DFT results

compound; space group; method; result; measured
LiB6C; #38; r²SCAN; "density ρ 2.34 g cm⁻³; energy above the lowest-energy combination of other phases -35 meV per atom; cohesive energy 6.07 eV/atom"; -
Gd2Al3Si; #166; r²SCAN; "density ρ 5.97 g cm⁻³; energy above the lowest-energy combination of other phases 59 meV per atom; cohesive energy 4.47 eV/atom; DOS at the Fermi level 0.35 per eV per atom"; -
Fe4Co8Ge3Si; Pm-3m; r²SCAN; "density ρ 8.53 g cm⁻³; energy above the lowest-energy combination of other phases 1 meV per atom; cohesive energy 4.81 eV/atom; DOS at the Fermi level 0.15 per eV per atom"; -
NiAs-type ScTe; P63/mmc; GGA-PBE; "density ρ 5.57 g cm⁻³; cohesive energy 4.44 eV/atom; DOS at the Fermi level 0.80 per eV per atom"; density = 5.65 g/cm³ (hexagonal, 298 K)
Cs4CrAgAs3; #6; r2SCAN+rVV10; "density ρ 4.69 g cm⁻³; energy above the lowest-energy combination of other phases 22 meV per atom; cohesive energy 2.62 eV/atom"; -
cryolite-type Na3NiF6; -; r2SCAN+U; "density ρ 3.39 g cm⁻³; energy above the lowest-energy combination of other phases -5 meV per atom"; -
Co2MnWO6; #146; r2SCAN+U; density ρ 6.85 g cm⁻³; -
YMg3NiSi; #63; GGA-PBE; "density ρ 3.48 g cm⁻³; energy above the lowest-energy combination of other phases 167 meV per atom; cohesive energy 3.25 eV/atom; DOS at the Fermi level 0.47 per eV per atom"; -
GdAuSi; #194; r²SCAN; "density ρ 9.98 g cm⁻³; cohesive energy 4.92 eV/atom; DOS at the Fermi level 0.34 per eV per atom"; -
Pd2CuCd; #225; r²SCAN; "density ρ 10.69 g cm⁻³; cohesive energy 3.58 eV/atom; DOS at the Fermi level 0.188 per eV per atom"; -
Sr(OH)Br; #198; r2SCAN+rVV10; "density ρ 4.03 g cm⁻³; energy above the lowest-energy combination of other phases -55 meV per atom; cohesive energy 4.38 eV/atom"; -
Ti2Ni2GeSi; #115; r²SCAN; "density ρ 6.00 g cm⁻³; energy above the lowest-energy combination of other phases 23 meV per atom; cohesive energy 5.32 eV/atom"; -